First-principles data

Calculations on the (F_{i}–Te_{Si}) defect complex in diamond cubic Si (space group Fd-3m) (charge 0, spin 1/2, about C3v symmetry, nucleus: Si with 4 Si at 2.35 to 2.36 Å, 5.79 Å from the atom with the most spin, mean of 6 alike) with DD-PBE0 on HSE06 geometries (remark: the cell is far too small for this state; sensitive to the k-mesh; the isotropic part lacks core polarization) yield an A_iso(²⁹Si) of -17.9 MHz and a ²⁹Si anisotropic hyperfine parameter b (with A∥ = a + 2b) of -0.32 MHz. With DD-PBE0 on HSE06 geometries, we obtain for interstitial Ir in 4H-SiC (space group P63mc) (4H polytype, charge +2, spin 1/2, about Cs symmetry, nucleus: Si with 4 C at 1.87 to 1.88 Å, 3.76 Å from the atom with the most spin) (remark: this charge is never the stable one; sensitive to the k-mesh; the isotropic part lacks core polarization) an A_iso(²⁹Si) of -23.9 MHz and a ²⁹Si anisotropic hyperfine parameter b (with A∥ = a + 2b) of -2.27 MHz. With DD-PBE0 on HSE06 geometries, we obtain for the point defect Ir_{Si} in zinc-blende Si0.5Ge0.5 (space group F-43m) (an ordered alloy, charge 0, spin 1/2, about C3v symmetry, nucleus: Si with 4 Ge at 2.40 Å, 7.93 Å from the atom with the most spin, mean of 3 alike) (remark: rough, as it's sensitive to the k-mesh; the isotropic part lacks core polarization) an A_iso(²⁹Si) of -4.64 MHz and a ²⁹Si anisotropic hyperfine parameter b (with A∥ = a + 2b) of -1.13 MHz.